Calculations on the (11-20) facet of Ga2NAs (P3m1) (slab thickness = 7.1 Å) with PBEsol yield an E_vac − E_CBM of 4.37 eV.